Computed values

Compound  System  Theory  Remark  log10(R_Mo(110)/R_Si3N4) for uptake at 250 °C  log10(R_Mo(110)/R_Si3N4) for uptake at 400 °C  log10(R_Mo(110)/R_Si3N4) for uptake at 550 °C
clean Mo(110) vs. a-Si3N4 bearing 4.3 NH2/nm² and 4.3 NH/nm²  initial uptake of MoO2Br2 after the inhibitor aniline (100 Pa; a full layer wherever it stays), precursor at 10 Pa  transition-state theory on r²SCAN+rVV10 (no better than guessing on published processes)  this method missed its lab check on sticking probabilities; first steps on ideal surfaces, not a film's selectivity; one patch of a glass that a learned potential made; the slab has a lower form; this approach missed its lab check on selectivity  -10.8  -9.5  -8.5